Within r²SCAN, an O atom (bonded to 2 In and 2 Ga; 3.13 Å from the defect) at an O vacancy holding one H (charge +1; as H on metal; the missing O was bonded to 1 In, 1 Ga and 1 Zn; nearest metals Ga at 1.8 Å, In at 2.1 Å, Zn at 2.3 Å, Ga at 3.1 Å and In at 3.7 Å) in amorphous indium gallium zinc oxide with an atomic ratio of In:Ga:Zn = 3:2:1 (remark: not checked against measurements; a learned potential made the glass; without the cell's charged background, about 0.2 eV higher per unit of positive charge; with the core hole its sign may differ) is found to have an initial-state O 1s core-level shift (CLS) from the mean O binding energy in the defect-free film of 0.00 eV and an initial-state O 1s core-level binding energy shift relative to the same atom in the defect-free structure of 0.13 eV.